Simulation summary

AuBi2PrO4 (#123) | HSE06 hybrid DFT (remark: 4f levels left out) | computed min. direct gap 1.25 eV
Th2CN4 (#194) | HSE06 hybrid DFT | computed min. direct gap 3.13 eV | bandgap calculated with spin–orbit coupling (SOC) 3.08 eV
Ca2Si (Fm-3m) | HSE06 hybrid DFT | computed min. direct gap 1.07 eV | D_calc 1.95 g/cc | formation energy with respect to competing phases -38 meV atom⁻¹ [lab value: Ca2Si (Pnma): band gap = 0.9 eV (298 K, from conductivity slope or optical absorption edge, not stated which), density = 2.12 g/cm³ (X-ray density)]
Bi2Mn2Ca (#164) | HSE06 hybrid DFT | computed min. direct gap 1.22 eV
LiNa5B2P4 (#2) | HSE06 hybrid DFT | computed min. direct gap 2.64 eV
CaBe2Cl6 (Cm) | HSE06 hybrid DFT | computed min. direct gap 6.34 eV
ThNCl (#129) | HSE06 hybrid DFT | computed min. direct gap 3.96 eV
Rb3TbF6 (I4/m) | HSE06 hybrid DFT (remark: 4f levels left out) | computed min. direct gap 8.15 eV